Computed values

compound  case  functional  remark  result
Sb-doped ZnSe (F-43m, 6.25% of Se sites substituted, 1.4×10²¹ cm⁻³)  non-SOC calculation, ordered array of neutral impurities, host at its undoped r2SCAN lattice constants  HSE06 on r²SCAN geometries  not checked against measurements; its carriers are neither clearly free nor bound; the valence band edge is ill-defined  calculated mean energy of the in-gap dopant band (majority spin, VBM = 0) 0.12 eV; calculated low-energy edge of the spin-majority impurity band (IB) in the forbidden gap, measured from the VB top -0.16 eV; calculated upper limit of the majority-spin band of impurity gap states above the valence-band maximum (VBM) 0.42 eV; in-gap impurity band filling (majority spin) 100 %; degree of localisation on Sb of the majority-spin impurity band in the gap 37 %; weight on the first coordination shell of Sb of the majority-spin impurity band (IB) within the bandgap 15 %
2H-MoSe2 (P63/mmc) with F on 1% of the Se sites (3.2×10²⁰ cm⁻³)  bulk layered crystal, periodic array of neutral dopants, at the undoped r2SCAN+rVV10 lattice, site symmetry m, no spin-orbit coupling  LAK on r²SCAN+rVV10 geometries  not checked against measurements; another form is close in energy, and other methods may prefer it  calculated mean energy of the in-gap dopant band (majority spin, VBM = 0) 0.25 eV; calculated low-energy edge of the spin-majority impurity band (IB) in the forbidden gap, measured from the VB top 0.25 eV; calculated upper limit of the majority-spin band of impurity gap states above the valence-band maximum (VBM) 0.26 eV; in-gap impurity band filling (majority spin) 100 %; degree of localisation on F of the majority-spin impurity band in the gap 5 %; weight on the first coordination shell of F of the majority-spin impurity band (IB) within the bandgap 60 %
Zn-doped cubic BN (F-43m) with 1.56% of the B sites substituted (1.3×10²¹ cm⁻³)  non-SOC calculation, ordered array of neutral impurities, host at its undoped r2SCAN lattice constants  LAK on r²SCAN geometries  not checked against measurements; its carriers are neither clearly free nor bound; the valence band edge is ill-defined  calculated mean energy of the in-gap dopant band (majority spin, VBM = 0) 0.10 eV; calculated low-energy edge of the spin-majority impurity band (IB) in the forbidden gap, measured from the VB top -0.02 eV; calculated upper limit of the majority-spin band of impurity gap states above the valence-band maximum (VBM) 0.27 eV; in-gap impurity band filling (majority spin) 100 %; degree of localisation on Zn of the majority-spin impurity band in the gap 16 %; weight on the first coordination shell of Zn of the majority-spin impurity band (IB) within the bandgap 33 %
AlSb (F-43m) with C replacing 1.56% of the Al atoms (2.7×10²⁰ cm⁻³)  neutral dopants in a periodic supercell, lattice constants fixed at the undoped r2SCAN+rVV10 values, without SOC  LAK on r²SCAN geometries  not checked against measurements  calculated mean energy of the in-gap dopant band (majority spin, VBM = 0) 0.61 eV; calculated low-energy edge of the spin-majority impurity band (IB) in the forbidden gap, measured from the VB top 0.30 eV; calculated upper limit of the majority-spin band of impurity gap states above the valence-band maximum (VBM) 0.69 eV; in-gap impurity band filling (majority spin) 95 %; degree of localisation on C of the majority-spin impurity band in the gap 16 %; weight on the first coordination shell of C of the majority-spin impurity band (IB) within the bandgap 49 %
Si3Ge (P-4m2) with Mn on 2.08% of the Si sites (7.5×10²⁰ cm⁻³)  ordered alloy, periodic array of neutral dopants, site beside 2 Si and 2 Ge, at the undoped r2SCAN lattice, site symmetry mm2, no spin-orbit coupling  TASK on r²SCAN geometries  not checked against measurements; another form is close in energy, and other methods may prefer it; its carriers are neither clearly free nor bound; the valence band edge is ill-defined  calculated mean energy of the in-gap dopant band (majority spin, VBM = 0) 0.28 eV; calculated low-energy edge of the spin-majority impurity band (IB) in the forbidden gap, measured from the VB top 0.09 eV; calculated upper limit of the majority-spin band of impurity gap states above the valence-band maximum (VBM) 0.60 eV; in-gap impurity band filling (majority spin) 8 %; degree of localisation on Mn of the majority-spin impurity band in the gap 21 %; weight on the first coordination shell of Mn of the majority-spin impurity band (IB) within the bandgap 29 %
InAlP2 (P-4m2) with Sn on 6.25% of the Al sites (6.8×10²⁰ cm⁻³)  ordered alloy, periodic array of neutral dopants, at the undoped r2SCAN lattice, no spin-orbit coupling  LAK on r²SCAN geometries  not checked against measurements  calculated mean energy of the in-gap dopant band (majority spin, VBM = 0) 2.00 eV; calculated low-energy edge of the spin-majority impurity band (IB) in the forbidden gap, measured from the VB top 1.85 eV; calculated upper limit of the majority-spin band of impurity gap states above the valence-band maximum (VBM) 2.09 eV; in-gap impurity band filling (majority spin) 100 %; degree of localisation on Sn of the majority-spin impurity band in the gap 30 %; weight on the first coordination shell of Sn of the majority-spin impurity band (IB) within the bandgap 47 %
2H-MoSe2 (P63/mmc) with Cl on 6.25% of the Se sites (2.0×10²¹ cm⁻³)  bulk layered crystal, periodic array of neutral dopants, at the undoped r2SCAN+rVV10 lattice, site symmetry 3m, no spin-orbit coupling  r²SCAN on r²SCAN+rVV10 geometries  not checked against measurements; another form is close in energy, and other methods may prefer it  calculated mean energy of the in-gap dopant band (majority spin, VBM = 0) 0.90 eV; calculated low-energy edge of the spin-majority impurity band (IB) in the forbidden gap, measured from the VB top 0.55 eV; calculated upper limit of the majority-spin band of impurity gap states above the valence-band maximum (VBM) 1.33 eV; in-gap impurity band filling (majority spin) 77 %; degree of localisation on Cl of the majority-spin impurity band in the gap 7 %; weight on the first coordination shell of Cl of the majority-spin impurity band (IB) within the bandgap 79 %
4H-SiC (P63mc) doped with 3.8×10²⁰ cm⁻³ Bi (0.781% of the Si sublattice)  neutral dopant in a periodic supercell, quasi-cubic site with 4 C neighbors, undoped r2SCAN lattice parameters, 3m site symmetry, without SOC  LAK on r²SCAN geometries  not checked against measurements; another form is close in energy, and other methods may prefer it  calculated mean energy of the in-gap dopant band (majority spin, VBM = 0) 2.62 eV; calculated low-energy edge of the spin-majority impurity band (IB) in the forbidden gap, measured from the VB top 2.40 eV; calculated upper limit of the majority-spin band of impurity gap states above the valence-band maximum (VBM) 2.73 eV; in-gap impurity band filling (majority spin) 96 %; degree of localisation on Bi of the majority-spin impurity band in the gap 31 %; weight on the first coordination shell of Bi of the majority-spin impurity band (IB) within the bandgap 40 %